Compound	System	Theory	Remark	Internuclear distance of the silicon-hydrogen bond [Å]	Si-Si bond distance [Å]	Substrate–adsorbate bond distance d(Si–Sn) [Å]
Si(100)-(2×1) with the dangling bond of every dimer atom saturated by one H	surface Si atom (bonded to H and 2 Si, and to Sn of the adsorbate; level with the adsorbate-free surface's top heavy atom) beside reacted SnCl4 (split into Cl3Sn (on Si) and Cl (on Si)), surface coverage 0.85 nm⁻²	r²SCAN+rVV10	other products may be lower	1.50	2.35	2.58